In₄Ir₂Zr₅ [Pbam]; r²SCAN; Fermi-level density of states: 0.25 per eV per atom
Pd₄Cu₃SrO₁₂ [Im3̄]; r²SCAN (remark: metallic, and in good metals electrons carry most of the heat); ratio of bulk to shear moduli (K/G): 3.44; longitudinal elastic wave velocity (v_l): 6.35 km/s; transverse speed of sound: 2.91 km/s; average sound speed v_avg: 3.28 km/s; Debye temperature (Θ_D): 445 K; minimum lattice thermal conductivity: 1.4 W/mK